DFT results

crystal	symmetry	system	functional	result	measured
Ga<sub>6</sub>P<sub>3</sub>AsSb<sub>2</sub>	Pm	-	DFT-PBEsol	a 6.990 Å; cell length b 4.032 Å; c-axis length 9.864 Å; density 4.957 g/cc; avg. NN distance r<sub>NN</sub> 2.413 Å; lattice angle β of the conventional cell 90.09 degrees	-
Cs<sub>3</sub>BrI<sub>2</sub>	I4/mmm	-1.5% (001) biaxial strain	DFT-PBEsol	a 5.239 Å; c-axis length 22.54 Å; density 3.933 g/cc; avg. NN distance r<sub>NN</sub> 3.670 Å; shortest bond length from Br to its first coordination sphere 3.633 Å; maximum distance from Br to its first-shell neighbors 3.705 Å	-
YSc<sub>2</sub>In<sub>2</sub>N<sub>5</sub>	Imm2	-	DFT-PBE	a 3.309 Å; cell length b 4.712 Å; c-axis length 16.45 Å; density 6.197 g/cc; avg. NN distance r<sub>NN</sub> 2.301 Å; shortest bond length from In to its first coordination sphere 2.317 Å	-
Fe<sub>3</sub>Ni<sub>2</sub>	P4/mmm	+2% (001) biaxial strain	DFT-PBEsol	a 2.491 Å; c-axis length 17.76 Å; density 8.589 g/cc; avg. NN distance r<sub>NN</sub> 2.481 Å; shortest bond length from Fe to its first coordination sphere 2.475 Å; maximum distance from Fe to its first-shell neighbors 2.578 Å	-
Sr<sub>3</sub>PrMn<sub>4</sub>O<sub>12</sub>	Amm2	-	PBE+U	a 7.726 Å; cell length b 7.708 Å; c-axis length 7.886 Å	-
LiInMn<sub>4</sub>O<sub>10</sub>	Pm	-	PBE+U	a 4.871 Å; cell length b 3.568 Å; c-axis length 11.50 Å; lattice angle β of the conventional cell 92.80 degrees	-
Cd<sub>6</sub>S<sub>5</sub>Se	Cm	+1% (001) biaxial strain	DFT-PBEsol	a 15.49 Å; cell length b 4.201 Å; c-axis length 9.773 Å; density 4.950 g/cc; avg. NN distance r<sub>NN</sub> 2.538 Å; shortest bond length from Se to its first coordination sphere 2.613 Å	-
Janus PtSSe	-	P3m1-ordered, unlike-pair fraction 100%	PBE+D3(BJ)	a 3.678 Å; c-axis length 23.53 Å; density 9.224 g/cc; avg. NN distance r<sub>NN</sub> 2.450 Å	-
SiGe	Pnma	-	DFT-PBE	a 6.527 Å; cell length b 3.949 Å; c-axis length 6.844 Å; density 3.792 g/cc; avg. NN distance r<sub>NN</sub> 2.403 Å; shortest bond length from Si to its first coordination sphere 2.381 Å	-
Ba2TiSnO6	Pmm2	-	DFT-PBE	a 4.098 Å; cell length b 8.140 Å; c-axis length 4.179 Å; density 6.399 g/cc; avg. NN distance r<sub>NN</sub> 2.147 Å; shortest bond length from Ti to its first coordination sphere 1.816 Å	-
TiNb4C2N3	R-3m	at 5 GPa	DFT-PBE	a 3.101 Å; c-axis length 38.18 Å; density 7.606 g/cc; avg. NN distance r<sub>NN</sub> 2.187 Å	-
LaLuO3	C2/m	+1% uniaxial strain along [100]	DFT-r2SCAN	a 13.56 Å; cell length b 3.799 Å; c-axis length 6.484 Å; density 8.134 g/cc; avg. NN distance r<sub>NN</sub> 2.267 Å; shortest bond length from La to its first coordination sphere 2.349 Å	-
YInAl2N4	P2/m	-	DFT-PBEsol	a 5.343 Å; cell length b 3.145 Å; c-axis length 5.443 Å; density 6.015 g/cc; avg. NN distance r<sub>NN</sub> 2.137 Å; lattice angle β of the conventional cell 108.7 degrees	-
Sr<sub>3</sub>InMnO<sub>6</sub>	C2/c	-	PBE+U	a 9.214 Å; cell length b 9.820 Å; c-axis length 7.033 Å; lattice angle β of the conventional cell 92.10 degrees	-
hcp Ru	P63/mmc	-1% biaxial strain in the (0001) plane	DFT-PBEsol	a 2.665 Å; c-axis length 4.268 Å; density 12.79 g/cc; avg. NN distance r<sub>NN</sub> 2.631 Å; shortest bond length from Ru to its first coordination sphere 2.631 Å; maximum distance from Ru to its first-shell neighbors 2.665 Å	unstrained Ru (P63/mmc): a = 2.706, c = 4.281 Å (single crystal, 293 K, X-ray diffraction); unstrained Ru (hexagonal, P63/mmc): density 12.41 g/cm³ (293 K)
Pt3NiGe2Si2	Pm	-0.8% biaxial strain in the (010) plane	DFT-PBE	a 5.584 Å; cell length b 3.644 Å; c-axis length 6.005 Å; density 11.49 g/cc; avg. NN distance r<sub>NN</sub> 2.408 Å; shortest bond length from Ge to its first coordination sphere 2.436 Å	-